intermetallic IrCoRhAl$_{4}$ (Amm2)
functional: HSE06
atomic volume: 14.0 Å³/atom

intermetallic MnRhNiGa (F$\bar{4}$3m), neutral vacant Mn site, supercell of 32 atoms
functional: r²SCAN
mean radial shift ⟨Δr⟩ of the defect's first neighbours (negative if inward): -0.026 Å
maximum host-atom displacement: 0.040 Å

(001) intermetallic Pd$_{6}$AuZn$_{2}$ surface (Fmmm), 12.0 Å slab
functional: PBEsol
surface energy γ: 1.80 J m⁻²

Rh6In3B2Sn2 (P-62m), neutral Rh vacancy, 26-atom cell, from the pure elements
functional: r²SCAN
defect formation enthalpy ΔH$_{f}$: 1.94 eV

tantalum molybdenum sulfide (TaMo$_{2}$S$_{6}$) (Cm)
functional: r²SCAN+D3(BJ)
atomic volume: 18.2 Å³/atom

intermetallic Ti$_{3}$MnFe$_{2}$ (P4/mmm), neutral vacant Ti site (next to 8 Fe), 24-atom supercell, referenced to the pure elements
functional: PBEsol
defect formation enthalpy ΔH$_{f}$: 4.77 eV

intermetallic Mg$_{4}$AgIn$_{5}$ (P4/mmm), neutral antisite Mg on the In sublattice (site 1 of 3), supercell of 40 atoms
functional: r²SCAN
mean radial shift ⟨Δr⟩ of the defect's first neighbours (negative if inward): 0.005 Å
maximum host-atom displacement: 0.019 Å

intermetallic Sr$_{2}$MgAu$_{3}$Al$_{4}$ (P$\bar{4}$m2), neutral antisite Mg on the Au sublattice (4-fold site), supercell of 30 atoms
functional: BEEF-vdW
DOS within ~0.4 eV of E$_{F}$: 0.490 states/eV per atom

(101) intermetallic SrGa$_{6}$ surface (P4/nbm), 9.5 Å slab
functional: HSE06
remark: doubtful: the cells may differ in a second way, such as a distortion that only some of them made, so their differences needn't come from the stated change
workfunction: 3.81 eV

Ti4CoPd (P4/mmm)
functional: r²SCAN
DOS within ~0.2 eV of E$_{F}$: 0.664 states/eV per atom
spin polarisation near the Fermi level: 7.01 %
largest local spin magnetic moment μ$_{spin}$: 1.247 μ_B

SbAs3Se6 (Pmc21)
functional: SOGGA
harmonic mean of the directional hole effective masses: 0.565 m_0

(11$\bar{2}$0) intermetallic NiCu$_{2}$Al surface (R3m), 6.5 Å slab
functional: PBEsol
calculated band gap: 0.00 eV

In$_{4}$NP$_{2}$As (Pmm2), S atom occupying a N lattice site, 1/4 substitution
functional: BLYP
DOS within ~0.4 eV of E$_{F}$: 0.112 states/eV per atom

titanium aluminum antimonide (Ti$_{5}$AlSb$_{2}$) (C2/c), neutral antisite Ti on the Al sublattice, 32-atom supercell, referenced to the pure elements
functional: PET-MAD-S 1.6 (machine-learned potential)
defect formation enthalpy ΔH$_{f}$: 1.75 eV

PtPd5GeSi2 (Amm2), (010) surface, 5.6 Å film
functional: v2-sregTM
remark: doubtful: the k-mesh, or the interpolation on it, may be too coarse
workfunction: 4.69 eV

IrCo4Al5 (P4/mmm), (110) surface, 8.1 Å film
functional: r²SCAN
workfunction: 4.99 eV

aluminum selenide (Al$_{5}$Se$_{8}$) (F$\bar{4}$3m), (001) face, 10.4 Å slab
functional: PBEsol+D3
remark: doubtful: it includes the strain energy of another functional's geometry
surface energy γ: 0.34 J m⁻²

Y$_{2}$CoNiB$_{2}$N$_{2}$ (P$\bar{4}$m2), Cd atom occupying a Co lattice site, 1/4 substitution
functional: r²SCAN+rVV10
DOS within ~0.4 eV of E$_{F}$: 0.346 states/eV per atom

ScZr$_{2}$PdCu$_{2}$Al$_{3}$ (Amm2), Cd atom occupying a Pd lattice site, 1/4 substitution
functional: PBEsol
substitution energy: 2.24 eV

intermetallic Ta$_{5}$Mo$_{3}$ (C2/m)
functional: r²SCAN-L
DOS within ~0.2 eV of E$_{F}$: 0.814 states/eV per atom

intermetallic YRhZn$_{2}$Cd$_{2}$ (Imm2)
functional: PBEsol
formation energy per atom: -0.29 eV/atom

(010) Ca$_{2}$N$_{2}$I surface (C2/c), 8.1 Å slab
functional: r²SCAN
calculated band gap: 0.63 eV

(100) InGa$_{2}$As$_{2}$Sb surface (Imm2), 8.4 Å slab
functional: PBEsol+D3(BJ)
EA: 3.87 eV

2H-tantalum(IV) selenide
functional: LDA
DOS within ~0.4 eV of E$_{F}$: 0.673 states/eV per atom